Computed values

r2SCAN predicts that B2 O6 Os1 Rb1 (R-3, #148) has an E_f of -1.99 eV per atom.